Calculated properties

r²SCAN run on sodium magnesium fluoride in Pnma finished: electronic permittivity = 1.90, lowest optical vibration = 100 cm⁻¹, highest vibration at Γ, with the longitudinal shift = 595 cm⁻¹, frequency of Na in step with its own copies = 197 cm⁻¹